Simulation summary

| crystal | space group | theory | mean electron mass [m_e] |
|---|---|---|---|
| Mg2CaN2O8 | P-3 | HSE06 hybrid DFT | 0.57 |